Calculated properties

monoclinic ordered GaTe0.25S0.75 (space group Pm, No. 6) was studied in HSE06+D3, where its conduction-band effective mass equals 0.24 mₑ.

rhombohedral YbCsO2 (space group R-3m, No. 166) was studied in SCAN+rVV10, where its conduction-band effective mass equals 0.44 mₑ.

Within MS2, monoclinic WSr3O6 (space group C2/m, No. 12) (+1% biaxial strain in the (010) plane) is found to have a conduction-band effective mass of 0.96 mₑ.

Within PBEsol, Sc3BiO7 (space group Cmcm) (on the lattice of Y3BiO7) is found to have a conduction-band effective mass of 0.62 mₑ.

trigonal CoCdCsH6 (space group P312, No. 149) (at 9 GPa) was studied in r2SCAN, where its conduction-band effective mass equals 0.99 mₑ.

cubic TaNaO3 (space group Pm-3m, No. 221) was studied in BLYP (remark: doubtful), where its conduction-band effective mass equals 0.41 mₑ.

monoclinic LiKCsSb (space group P2_1/m, No. 11) was studied in HSE06, where its conduction-band effective mass equals 0.21 mₑ.

monoclinic TaNa3F8 (space group C2/c, No. 15) (-1% biaxial strain in the (100) plane) was studied in PBEsol (remark: doubtful), where its conduction-band effective mass equals 7.00 mₑ.

tetragonal CdTl2GeS4 (space group I-42m, No. 121) was studied in HSE06, where its conduction-band effective mass equals 0.40 mₑ.

Within SOGGA, tetragonal GaHg2NaS4 (space group I-42m, No. 121) (+2.25% biaxial strain in the (001) plane) is found to have a conduction-band effective mass of 0.11 mₑ.

cubic RhHfLiGe (space group F-43m, No. 216) was studied in HSE06, where its conduction-band effective mass equals 0.57 mₑ.

Within r2SCAN, trigonal CrNa3F6 (space group P-31c, No. 163) (remark: doubtful) is found to have a conduction-band effective mass of 7.61 mₑ.

Within r2SCAN, monoclinic PbAgLiK2O4 (space group Cm, No. 8) is found to have a conduction-band effective mass of 0.40 mₑ.

hexagonal BN (+1.5% uniaxial strain along [1-100], other dimensions held) was studied in rev-vdW-DF2, where its conduction-band effective mass equals 0.52 mₑ.

Within LDA, CsSiS3 (space group P-1) is found to have a conduction-band effective mass of 0.87 mₑ.

AlGaS2Se (space group Cmc21) (-1.6% biaxial strain in the (010) plane) was studied in r2SCAN+D3(BJ), where its conduction-band effective mass equals 0.49 mₑ.

triclinic SnC2N2Se2 (space group P-1, No. 2) was studied in r2SCAN+rVV10, where its conduction-band effective mass equals 1.19 mₑ.

Within r2SCAN+D3(BJ), CHN5O3 (space group Cc) (-2.4% uniaxial strain along [001], other dimensions held) (remark: doubtful) is found to have a conduction-band effective mass of 8.14 mₑ.

monoclinic CdLi2SiSe3Te (space group Cm, No. 8) was studied in HSE03, where its conduction-band effective mass equals 0.20 mₑ.

CuPS3 (space group P42/mnm) was studied in HSE06, where its conduction-band effective mass equals 1.26 mₑ.

Within MGGAC, cubic HgKRbTe (space group F-43m, No. 216) (remark: doubtful) is found to have a conduction-band effective mass of 0.42 mₑ.

Within SCAN+rVV10, monoclinic Al2InYN4 (space group C2/m, No. 12) (remark: doubtful) is found to have a conduction-band effective mass of 0.51 mₑ.

Within rSCAN, monoclinic ordered Cd0.5Hg0.5S0.75Se0.25 (space group Pm, No. 6) is found to have a conduction-band effective mass of 0.05 mₑ.

tetragonal ordered Cd0.5Hg0.5BeS2 (space group I-42m, No. 121) was studied in TPSS, where its conduction-band effective mass equals 0.22 mₑ.